Calculated properties

DD-PBE0 on HSE06 geometries predicts that substitutional Ru on the Al site (Ru(Al)) in α-aluminium oxide (space group R-3c) (charge +2, spin 3/2, about C3 symmetry, nucleus: Al with 6 O at 1.84 to 1.96 Å, 3.33 Å from the atom with the most spin, mean of 3 alike) (remark: the isotropic part lacks core polarization) has an isotropic hyperfine parameter a for ²⁷Al of 1.56 MHz and a ²⁷Al anisotropic hyperfine constant b (A∥ = a + 2b) of 0.81 MHz.
PBEsol on HSE06 geometries predicts that a Si–Zr defect pair (Si(Al)–Zr(Al)) in aluminium nitride (charge 0, spin 1, about C1 symmetry, nucleus: Al with 4 N at 1.83 to 1.90 Å, 3.21 Å from the atom with the most spin) (remark: the isotropic part lacks core polarization) has an isotropic hyperfine parameter a for ²⁷Al of 15.4 MHz and a ²⁷Al anisotropic hyperfine constant b (A∥ = a + 2b) of 0.67 MHz.